reaction Cu(dmap)2* → Cu(dmap)* + dmap* on Al-terminated θ-CuAl2(001) precovered with 2.7 CH3CH(CH2)CH3 per nm², 1.83 nm² cell, dmap: 1-dimethylamino-2-propoxide by harmonic transition-state theory on rev-vdW-DF2 (remark: this method missed its lab check on clean surfaces' barriers; the surface itself rearranges; the layer rearranges into a higher form than its reference, and a lower one may exist; the search may have missed a lower arrangement of the layer; any barrier to entering the layer is left out; may be too fast, as any rise to the separated fragments isn't counted) -> log10 of the reactive sticking coefficient at 300 °C, neglecting site blocking by the layer 0.0